{"compound": "the reaction Ru(PhEt)(chd)(g) → Ru(s) + PhEt(g) + chd(g)", "system": "PhEt: ethylbenzene, chd: 1,3-cyclohexadiene", "method": "rev-vdW-DF2", "remark": "this method missed its lab check, putting depositions too far uphill", "reaction energy (electronic) [eV]": -0.80, "Gibbs reaction energy at 200 °C, all gases at 1 bar each [eV]": -1.74, "Gibbs reaction energy at 300 °C, all gases at 1 bar each [eV]": -1.93, "Gibbs reaction energy at 400 °C, all gases at 1 bar each [eV]": -2.11}
{"compound": "reaction 2 Ni(iPr-dad)2(g) + SiHCl3(g) + 13 H2(g) → Ni2Si(s) + 16 C2H4(g) + 3 HCl(g) + 8 NH3(g)", "system": "iPr-dad: 1,4-diisopropyl-1,4-diazabutadiene", "method": "RPBE//rev-vdW-DF2", "remark": "this method missed its lab check, putting depositions too far uphill", "reaction energy (electronic) [eV]": 0.40, "Gibbs reaction energy at 200 °C, all gases at 1 bar each [eV]": -9.33, "Gibbs reaction energy at 300 °C, all gases at 1 bar each [eV]": -11.52, "Gibbs reaction energy at 400 °C, all gases at 1 bar each [eV]": -13.64}
{"compound": "reaction Ni(EtCp)2(g) + 5/2 (CH3)3CNH2(g) → Ni(s) + 43/4 C2H4(g) + 5/2 HCN(g)", "method": "r2SCAN+rVV10//rev-vdW-DF2", "remark": "this method missed its lab check, putting depositions too far uphill", "reaction energy (electronic) [eV]": 13.14, "Gibbs reaction energy at 200 °C, all gases at 1 bar each [eV]": 4.56, "Gibbs reaction energy at 300 °C, all gases at 1 bar each [eV]": 2.99, "Gibbs reaction energy at 400 °C, all gases at 1 bar each [eV]": 1.43}
{"compound": "reaction 6 [AlH(CH3)2]2(g) + 1/2 [ScCl3]2(g) → Al3Sc(s) + 6 Al(CH3)3(g) + 3 Al(CH3)2Cl(g) + 6 H2(g)", "method": "RPBE//rev-vdW-DF2", "remark": "this method missed its lab check, putting depositions too far uphill", "reaction energy (electronic) [eV]": 3.17, "Gibbs reaction energy at 200 °C, all gases at 1 bar each [eV]": -2.97, "Gibbs reaction energy at 300 °C, all gases at 1 bar each [eV]": -4.15, "Gibbs reaction energy at 400 °C, all gases at 1 bar each [eV]": -5.32}
{"compound": "reaction Co(EtCp)2(g) + 5 HCHO(g) → Co(s) + 2 cyclo[C(CHCH3)CHCHCHCH](g) + 5 CO(g) + 6 H2(g)", "method": "r2SCAN+rVV10//rev-vdW-DF2", "remark": "this method missed its lab check, putting depositions too far uphill", "reaction energy (electronic) [eV]": 4.68, "Gibbs reaction energy at 200 °C, all gases at 1 bar each [eV]": -0.92, "Gibbs reaction energy at 300 °C, all gases at 1 bar each [eV]": -1.85, "Gibbs reaction energy at 400 °C, all gases at 1 bar each [eV]": -2.79}
{"compound": "the reaction ZrCpCl3(g) + 7 SiH3Cl(g) → ZrSi2(s) + CpH(g) + 5 SiCl2(g) + 10 H2(g)", "method": "r2SCAN+rVV10//rev-vdW-DF2", "remark": "this method missed its lab check, putting depositions too far uphill", "reaction energy (electronic) [eV]": 9.54, "Gibbs reaction energy at 200 °C, all gases at 1 bar each [eV]": 4.35, "Gibbs reaction energy at 300 °C, all gases at 1 bar each [eV]": 3.39, "Gibbs reaction energy at 400 °C, all gases at 1 bar each [eV]": 2.41}
{"compound": "the reaction Mo((CH3)3CN)2(N(CH3)2)2(g) + 2 SiH4(g) → MoSi2(s) + (CH3)3CNH2(g) + CH3C(CH2)CH3(g) + 2 CH3NCH2(g) + 9/2 H2(g) + 1/2 N2(g)", "method": "r2SCAN+rVV10//rev-vdW-DF2", "remark": "this method missed its lab check, putting depositions too far uphill", "reaction energy (electronic) [eV]": 0.77, "Gibbs reaction energy at 200 °C, all gases at 1 bar each [eV]": -3.49, "Gibbs reaction energy at 300 °C, all gases at 1 bar each [eV]": -4.28, "Gibbs reaction energy at 400 °C, all gases at 1 bar each [eV]": -5.08}
{"compound": "the reaction TiCl4(g) + 3/2 NH3(g) → TiN(s) + 1/4 NHNH(g) + 4 HCl(g)", "method": "r2SCAN+rVV10//rev-vdW-DF2", "remark": "this method missed its lab check, putting depositions too far uphill", "reaction energy (electronic) [eV]": 2.87, "Gibbs reaction energy at 200 °C, all gases at 1 bar each [eV]": 1.53, "Gibbs reaction energy at 300 °C, all gases at 1 bar each [eV]": 1.33, "Gibbs reaction energy at 400 °C, all gases at 1 bar each [eV]": 1.13}
{"compound": "reaction Pt(MeCp)(CH3)3(g) + CH3CH2OH(g) → Pt(s) + cyclo[C(CH2)CHCHCHCH](g) + CH3CHO(g) + 3 CH4(g)", "method": "RPBE//rev-vdW-DF2", "remark": "this method missed its lab check, putting depositions too far uphill", "reaction energy (electronic) [eV]": -1.53, "Gibbs reaction energy at 200 °C, all gases at 1 bar each [eV]": -3.65, "Gibbs reaction energy at 300 °C, all gases at 1 bar each [eV]": -4.04, "Gibbs reaction energy at 400 °C, all gases at 1 bar each [eV]": -4.42}
{"compound": "W deposition via WBr5(g) + 5/3 Al(CH3)3(g) → W(s) + 5/3 AlBr3(g) + 5/2 C2H6(g)", "method": "r2SCAN+rVV10//rev-vdW-DF2", "remark": "this method missed its lab check, putting depositions too far uphill", "reaction energy (electronic) [eV]": -5.84, "Gibbs reaction energy at 200 °C, all gases at 1 bar each [eV]": -6.08, "Gibbs reaction energy at 300 °C, all gases at 1 bar each [eV]": -6.16, "Gibbs reaction energy at 400 °C, all gases at 1 bar each [eV]": -6.23}
{"compound": "reaction Mo(acac)3(g) + 3 BH3(g) → Mo(s) + 3 BH2OC(CH3)(CHC(CH3)(O))(g) + 3/2 H2(g)", "system": "acac: acetylacetonate", "method": "optB88-vdW//rev-vdW-DF2", "remark": "this method missed its lab check, putting depositions too far uphill", "reaction energy (electronic) [eV]": -4.42, "Gibbs reaction energy at 200 °C, all gases at 1 bar each [eV]": -4.52, "Gibbs reaction energy at 300 °C, all gases at 1 bar each [eV]": -4.56, "Gibbs reaction energy at 400 °C, all gases at 1 bar each [eV]": -4.60}
{"compound": "the reaction 13/5 Ti5Si3(s) + SiH2Cl2(g) → 11/5 Ti5Si4(s) + TiCl2(s) + TiH2(s)", "method": "RPBE//rev-vdW-DF2", "remark": "not checked against measurements", "reaction energy (electronic) [eV]": -1.67, "Gibbs reaction energy at 200 °C, all gases at 1 bar each [eV]": -0.47, "Gibbs reaction energy at 300 °C, all gases at 1 bar each [eV]": -0.24, "Gibbs reaction energy at 400 °C, all gases at 1 bar each [eV]": 0.00}
{"compound": "reaction 1.362 W(s) + CH3OH(g) → 0.02128 W17O47(s) + WC(s) + 2 H2(g)", "method": "r2SCAN+rVV10//rev-vdW-DF2", "remark": "not checked against measurements", "reaction energy (electronic) [eV]": -1.20, "Gibbs reaction energy at 200 °C, all gases at 1 bar each [eV]": -1.90, "Gibbs reaction energy at 300 °C, all gases at 1 bar each [eV]": -1.96, "Gibbs reaction energy at 400 °C, all gases at 1 bar each [eV]": -2.02}
{"compound": "reaction Mo((CH3)3CN)2(N(CH3)2)2(g) + NH3(g) → MoN(s) + 2 CH3C(CH2)CH3(g) + 4 HCN(g) + 13/2 H2(g)", "method": "r2SCAN+rVV10//rev-vdW-DF2", "remark": "this method missed its lab check, putting depositions too far uphill", "reaction energy (electronic) [eV]": 9.57, "Gibbs reaction energy at 200 °C, all gases at 1 bar each [eV]": 0.82, "Gibbs reaction energy at 300 °C, all gases at 1 bar each [eV]": -0.63, "Gibbs reaction energy at 400 °C, all gases at 1 bar each [eV]": -2.10}
{"compound": "reaction Ti(CH3)Cl3(g) + 2 SiH4(g) → TiSi2(s) + 2 H2(g) + CH4(g) + 3 HCl(g)", "method": "RPBE//rev-vdW-DF2", "remark": "this method missed its lab check, putting depositions too far uphill", "reaction energy (electronic) [eV]": 1.25, "Gibbs reaction energy at 200 °C, all gases at 1 bar each [eV]": -0.22, "Gibbs reaction energy at 300 °C, all gases at 1 bar each [eV]": -0.53, "Gibbs reaction energy at 400 °C, all gases at 1 bar each [eV]": -0.84}
{"compound": "reaction Cu(hfac)2(g) + Al(CH3)3(g) → CuAl(s) + 7/4 Hhfac(g) + 3/4 CH3CCH(g) + 3/2 CH3F(g) + 1/2 CO(g)", "system": "Hhfac: hexafluoroacetylacetone (enol), hfac: hexafluoroacetylacetonate", "method": "RPBE//rev-vdW-DF2", "remark": "this method missed its lab check, putting depositions too far uphill", "reaction energy (electronic) [eV]": 0.55, "Gibbs reaction energy at 200 °C, all gases at 1 bar each [eV]": -1.21, "Gibbs reaction energy at 300 °C, all gases at 1 bar each [eV]": -1.57, "Gibbs reaction energy at 400 °C, all gases at 1 bar each [eV]": -1.91}
{"compound": "reaction Cu(P(CH3)3)(acac)(g) + 11/2 O3(g) → Cu(s) + CH3C(O)CHO(g) + P(CH3)3(g) + 2 CO2(g) + 11/2 O2(g) + 3/2 H2O(g)", "system": "acac: acetylacetonate", "method": "optB88-vdW//rev-vdW-DF2", "remark": "this method missed its lab check, putting depositions too far uphill", "reaction energy (electronic) [eV]": -17.49, "Gibbs reaction energy at 200 °C, all gases at 1 bar each [eV]": -20.67, "Gibbs reaction energy at 300 °C, all gases at 1 bar each [eV]": -21.33, "Gibbs reaction energy at 400 °C, all gases at 1 bar each [eV]": -21.97}
{"compound": "reaction W((CH3)3CN)2(N(CH3)2)2(g) + 3 SiH2Cl2(g) → WSi2(s) + 2 CH3C(CH2)CH3(g) + 2 CH3NCH2(g) + SiCl2(g) + 4 HCl(g) + 2 NH3(g)", "method": "rev-vdW-DF2", "remark": "this method missed its lab check, putting depositions too far uphill", "reaction energy (electronic) [eV]": 5.91, "Gibbs reaction energy at 200 °C, all gases at 1 bar each [eV]": 0.72, "Gibbs reaction energy at 300 °C, all gases at 1 bar each [eV]": -0.30, "Gibbs reaction energy at 400 °C, all gases at 1 bar each [eV]": -1.31}
{"compound": "reaction Ir(C2H4)2Cp(g) + 11/8 O2(g) → Ir(s) + 3/4 CpH(g) + 2 C2H4(g) + 5/4 CO2(g) + 1/4 H2O(g)", "method": "optB88-vdW//rev-vdW-DF2", "remark": "this method missed its lab check, putting depositions too far uphill", "reaction energy (electronic) [eV]": -5.86, "Gibbs reaction energy at 200 °C, all gases at 1 bar each [eV]": -7.32, "Gibbs reaction energy at 300 °C, all gases at 1 bar each [eV]": -7.60, "Gibbs reaction energy at 400 °C, all gases at 1 bar each [eV]": -7.89}
{"compound": "reaction 1/2 [RuF5]2(g) + 7/4 Si2H6(g) → RuSi(s) + 5/2 SiH2F2(g) + 11/4 H2(g)", "method": "optB88-vdW//rev-vdW-DF2", "remark": "this method missed its lab check, putting depositions too far uphill", "reaction energy (electronic) [eV]": -10.90, "Gibbs reaction energy at 200 °C, all gases at 1 bar each [eV]": -12.64, "Gibbs reaction energy at 300 °C, all gases at 1 bar each [eV]": -12.98, "Gibbs reaction energy at 400 °C, all gases at 1 bar each [eV]": -13.32}
{"compound": "overall reaction 5 TiF4(g) + 16 Si2Cl6(g) ⟶ Ti5Si3(s) + 19 SiCl4(g) + 10 SiCl2F2(g)", "method": "rev-vdW-DF2", "remark": "this method missed its lab check, putting depositions too far uphill", "reaction energy (electronic) [eV]": -3.65, "Gibbs reaction energy at 200 °C, all gases at 1 bar each [eV]": -7.92, "Gibbs reaction energy at 300 °C, all gases at 1 bar each [eV]": -8.71, "Gibbs reaction energy at 400 °C, all gases at 1 bar each [eV]": -9.47}
{"compound": "the reaction [Cu(Me-amd)]2(g) → 2 Cu(s) + 7/2 C(s) + 2 N2(g) + 9/2 CH4(g)", "system": "Me-amd: N,N'-dimethylacetamidinate", "method": "optB88-vdW//rev-vdW-DF2", "remark": "this method missed its lab check, putting depositions too far uphill", "reaction energy (electronic) [eV]": -3.77, "Gibbs reaction energy at 200 °C, all gases at 1 bar each [eV]": -7.77, "Gibbs reaction energy at 300 °C, all gases at 1 bar each [eV]": -8.50, "Gibbs reaction energy at 400 °C, all gases at 1 bar each [eV]": -9.22}